amorphous InGaZnO4, O atom (bonded to 1 In, 1 Ga and 1 Zn; 2.93 Å from the defect) at an O vacancy (charge 0; the missing O was bonded to 2 Ga and 1 Zn; nearest metals Ga at 1.6 Å, Ga at 1.6 Å, Zn at 2.0 Å, Zn at 3.8 Å and In at 3.8 Å) | HSE06 on r2SCAN geometries (remark: such values missed their lab check; a learned potential made the glass) | C_Q (e²qQ/h) of ¹⁷O: 5.89 MHz
a-InGaZnO (In:Ga:Zn = 2:1:1), O atom (bonded to 1 In and 2 Ga; 2.72 Å from the defect) at an O vacancy holding one H (charge -1; as H on metal; the missing O was bonded to 3 In and 1 Zn; nearest metals Ga at 1.6 Å, In at 1.7 Å, In at 2.4 Å, Zn at 3.0 Å and In at 3.6 Å) | LAK on r2SCAN geometries (remark: such values missed their lab check; a learned potential made the glass; metals trap two of the electrons, and in HSE06 such forms are almost never as stable as charge +1) | C_Q (e²qQ/h) of ¹⁷O: 4.38 MHz
amorphous In-Zn oxide (In:Zn = 1:3), O atom (bonded to 2 In and 2 Zn at 2.01 to 2.14 Å), defect-free, quenched sample 2 | HSE06 on r2SCAN geometries (remark: such values missed their lab check; a learned potential made the glass) | C_Q (e²qQ/h) of ¹⁷O: -2.29 MHz
a-InGaZnO (In:Ga:Zn = 4:2:3), O atom (bonded to 2 In and 1 Zn; 3.00 Å from the defect) at interstitial H (charge -1; as H on metal; nearest metals Zn at 1.7 Å, In at 2.0 Å, Zn at 2.4 Å, Ga at 3.2 Å and In at 3.2 Å) | LAK on r2SCAN geometries (remark: such values missed their lab check; a learned potential made the glass; usually not the lowest form at this charge) | C_Q (e²qQ/h) of ¹⁷O: 5.19 MHz